{"compound": "Hf2InC MAX phase", "method": "DFT (r2SCAN)", "electrical resistivity at 300 K [μΩ·cm]": 12.6, "measured": "resistivity = 55 μΩ cm (211 MAX phase, 300 K)"}
{"compound": "orthorhombic intermetallic TbHgPb", "space_group": "Cmmm", "method": "DFT (r2SCAN)", "remark": "4f levels left out", "calculated energy band gap [eV]": 0.00}
{"compound": "CaGe2As2S2", "space_group": "P-3m1", "method": "r2SCAN+rVV10", "volume per atom [A^3/atom]": 24.1}
{"compound": "monoclinic sodium tin bromide (NaSn2Br5)", "space_group": "C2/c", "method": "r2SCAN+rVV10", "crystal density [g/cc]": 4.57, "energy relative to competing phases [meV per atom]": 14, "atomization energy per atom [eV per atom]": 2.99}
{"compound": "ScZr3Fe8", "space_group": "R3m", "method": "DFT (r2SCAN)", "heat of formation [eV per atom]": -0.21}
{"compound": "tetragonal Cu2CdGeS4", "space_group": "P-42c", "method": "hybrid DFT (HSE06)", "calculated minimum direct energy gap [eV]": 1.65, "measured": "Cu2CdGeS4 (orthorhombic, Pmn21): band gap = 2.05 eV"}
{"compound": "trigonal CaIn2Te3I2", "space_group": "P3m1", "method": "r2SCAN+rVV10", "crystal density [g/cc]": 5.13, "energy relative to competing phases [meV per atom]": 24, "atomization energy per atom [eV per atom]": 3.17}
{"compound": "monoclinic hafnium chloride (HfCl4)", "space_group": "P2/c", "method": "r2SCAN+rVV10", "remark": "without LO-TO splitting", "highest Γ-point phonon frequency [cm⁻¹]": 391}
{"compound": "CsCl-type HoMg", "method": "PBEsol, Reuss's bound at 300 K", "bulk modulus in the Reuss approximation at 300 K calculated with the PBEsol functional [GPa]": 43}
{"compound": "tetragonal zinc tungsten nitride (Zn3WN4)", "space_group": "I-42m", "method": "DFT (LDA)", "calculated minimum direct energy gap [eV]": 2.27}
{"compound": "tetragonal scandium beryllium silicide (ScBeSi2)", "space_group": "I4/mmm", "method": "anisotropic Eliashberg theory in r2SCAN", "T_c (anisotropic Eliashberg, r2SCAN) [K]": 1.6}
{"compound": "tetragonal CsHI2", "space_group": "I4/mcm", "method": "rev-vdW-DF2", "volume per atom [A^3/atom]": 40.8}
{"compound": "CsGeBrCl2", "space_group": "Pna21", "method": "hybrid DFT (HSE06)", "calculated energy band gap [eV]": 4.00}
{"compound": "rhombohedral silver iridium sulfide (AgIrS2)", "space_group": "R3m", "method": "DFT (r2SCAN)", "net magnetization [μB per atom]": 0.00}
{"compound": "hexagonal potassium barium vanadium sulfide (K3BaVS5)", "space_group": "P63mc", "method": "r2SCAN+rVV10", "volume per atom [A^3/atom]": 30.0}
{"compound": "tetragonal zirconium tin telluride (ZrSnTe)", "space_group": "P4/nmm", "method": "DFT (r2SCAN)", "heat of formation [eV per atom]": -0.78}